First-principles data

| formula | space group | functional | remark | E_f [eV atom⁻¹] | lab value |
|---|---|---|---|---|---|
| MoW | No. 65 | r2SCAN meta-GGA | - | 0.00 | - |
| Au4GeSiSb4 | No. 38 | DFT-LDA | doubtful: it includes the strain energy of another functional's geometry | 0.17 | - |
| GaNO4 | P3121 | WC | doubtful: it includes the strain energy of another functional's geometry | -0.61 | - |
| Pb3La | No. 221 | r2SCAN meta-GGA | - | -0.55 | formation enthalpy -49.18 kcal/mol (AuCu3 type, 298 K, DTA) |
| SnFe2BaO6 | No. 146 | DFT (PBE) | doubtful: it includes the strain energy of another functional's geometry | -1.59 | - |
| Bi2CuNi5 | No. 38 | revPBE | - | 0.23 | - |
| PtSeTe | P3m1 | rev-vdW-DF2 | - | -0.32 | - |
| FeB-type HfSi | No. 62 | MS2 | doubtful: it includes the strain energy of another functional's geometry | -0.74 | formation enthalpy -34 kcal/mol (298 K, listed as formation energy) |